Computed values

When tetragonal La2Pd4AuSb3 (No. 115) is calculated with DFT (r2SCAN), the Au 5d orbital occupancy per atom is 9.7, the Au 5d-band center vs. E_F (occupied states) is -4.46 eV, the Sb 5s orbital occupancy per atom is 1.5, the Sb 5s-band center vs. E_F (occupied states) is -10.04 eV, the Sb 5p orbital occupancy per atom is 3.5 and the Sb 5p-band center vs. E_F (occupied states) is -3.42 eV.